- ordered Hg0.5Zn0.5S in P3m1: PBEsol lowest optical phonon at the zone centre (negative if imaginary) 36.81 cm⁻¹
- TiVO4 in P-421m: PET-OMat-S (machine-learned potential) lowest optical phonon at the zone centre (negative if imaginary) -92.29 cm⁻¹
- SnPbSSe in R3m: PBEsol lowest optical phonon at the zone centre (negative if imaginary) 43.10 cm⁻¹
- SiCO4 in C222_1: SevenNet-0+D3(BJ) (machine-learned potential) lowest optical phonon at the zone centre (negative if imaginary) 94.05 cm⁻¹
- IrWO4 in Cmmm: SevenNet-l3i5 (machine-learned potential) lowest optical phonon at the zone centre (negative if imaginary) 107.7 cm⁻¹
- NiTiSi in P4/nmm: MACE-MPA-0 (machine-learned potential) lowest optical phonon at the zone centre (negative if imaginary) 156.0 cm⁻¹
- Co3Mn in P4/mmm: MEAM (force field) lowest optical phonon at the zone centre (negative if imaginary) 190.0 cm⁻¹
- HgZn2SeTe2 in Imm2: Stillinger-Weber (force field) lowest optical phonon at the zone centre (negative if imaginary) 54.90 cm⁻¹